{"formula": "Ba7Mn4O15", "sg": "P21/c", "xc": "r²SCAN+U", "K_0 [GPa]": 103}
{"formula": "GaBi", "sg": "P4/nmm", "xc": "r²SCAN+rVV10", "K_0 [GPa]": 43}
{"formula": "LiBe2BO4", "sg": "Pc, No. 7", "xc": "r2SCAN", "K_0 [GPa]": 198}
{"formula": "AgNi4F12", "sg": "Pnnn, No. 48", "xc": "r2SCAN", "K_0 [GPa]": 79}
{"formula": "InAl4N5", "sg": "I-4, No. 82", "xc": "r²SCAN+rVV10", "K_0 [GPa]": 197}
{"formula": "tungsten diarsenide (WAs2)", "sg": "C2/m, No. 12", "xc": "r2SCAN", "K_0 [GPa]": 160}
{"formula": "CoAsTe", "sg": "P21/c, No. 14", "xc": "r²SCAN+rVV10", "K_0 [GPa]": 118}
{"formula": "Li2Ba4SrGa2P4H2S2", "sg": "Pm, No. 6", "xc": "r2SCAN", "K_0 [GPa]": 44}